film of HoMg(111) (Pm-3m) on MgAl2C2(0001) (P-3m1) | r2SCAN+rVV10 (remark: this method failed a lab check: work of separation) | ideal work of separation (W_sep): 1.76 J m-2
In0.875Al0.125As0.125P0.875/InP on InP(001) | HSE06 + SOC | ΔE_c (second layer relative to the first layer): -0.107 eV | ΔE_v (first layer relative to the second layer): 0.031 eV | calculated E_g(first layer): 1.460 eV | calculated E_g(second layer): 1.384 eV
AlP(110) (F-43m)/CdZnTe2(100) (P-4m2) [zincblende (110)] heterointerface | r2SCAN+rVV10 with HSE06 band edges | ΔE_v (film relative to the substrate): -0.79 eV | ΔE_c (film relative to the substrate): -0.06 eV
P63/mmc Ti3Al(0001) on I-42d SiO2(101) | r2SCAN+rVV10 with HSE06 band edges (remark: this method failed a lab check: a barrier's change between two metals on one substrate) | Schottky barrier height for electrons: 2.64 eV | Schottky barrier height for holes: 5.19 eV
amorphous Hf0.9Zn0.1O1.63N0.18 on GaN | r2SCAN (remark: a learned potential made the glass) | density of the dielectric: 8.818 g/cc | ε_inf (insulator): 4.311
Ga2O3(01-12) (R-3c)/ScNbO4(010) (P2/c) heterointerface | r2SCAN+rVV10 with HSE06 band edges | ΔE_v (film relative to the substrate): 0.67 eV | ΔE_c (film relative to the substrate): 0.17 eV
crystalline AlW on amorphous HfO2 | r2SCAN (remark: a learned potential made the glass) | Φ_m of the separated electrode: 4.179 eV | unrelaxed work of separation: 2.627 J m-2
HfGe on InAlAs2(110) | r2SCAN | interface energy E_int: 0.96 J m-2
CuGaSe2(110) (I-42d)/Bi2GeO5(110) (Cmc21) heterointerface | r2SCAN+rVV10 with HSE06 band edges | ΔE_v (film relative to the substrate): 2.19 eV
Ir(001) on Ta2O5(100) (B-type pentoxide structure) | r2SCAN+rVV10 (remark: this method failed a lab check: a work of adhesion's change between two substrates) | separation work: 1.68 J m-2 | work of adhesion (lesser of the work of separation and twice the metal surface energy): 1.68 J m-2 | contact angle: 122 degrees
I41/a SrMoO4(001) on C2/m As2Te3(001) | r2SCAN+rVV10 | ideal work of separation (W_sep): 0.29 J m-2 | shortest distance across the interface: 2.90 Å | interface dipole Δ: 0.08 eV
crystalline Rh3Cr on top of a-HfO2, with 7 O/nm² at the interface | r2SCAN with HSE06 band edges (remark: a learned potential made the glass; doubtful) | Schottky barrier height for holes: 2.556 eV